First-principles data

ωB97M-V//ωB97X-D3(BJ) predicts that the gas-phase dissociative ionization e⁻ + SiH3(OtBu) → SiH2(OtBu) + H⁺ + 2 e⁻ (remark: not checked against measurements) has a thermochemical threshold energy at 0 K of 17.39 eV. PBE0-D3(BJ)//ωB97X-D3(BJ) predicts that the gas-phase dissociative ionization e⁻ + HfClBr → HfCl⁺ + Br + 2 e⁻ (remark: not checked against measurements) has a thermochemical threshold energy at 0 K of 11.51 eV. r²SCAN-D4//ωB97X-D3(BJ) predicts that the gas-phase dissociative ionization e⁻ + NbH4 → NbH3⁺ + H + 2 e⁻ (remark: not checked against measurements) has a thermochemical threshold energy at 0 K of 10.81 eV. r²SCAN-D4//ωB97X-D3(BJ) predicts that the gas-phase dissociative ionization e⁻ + 1-C4F8 → CF2CFCF2CF2⁺ + F + 2 e⁻ (parent molecule: octafluoro-1-butene) has a thermochemical threshold energy at 0 K of 13.68 eV.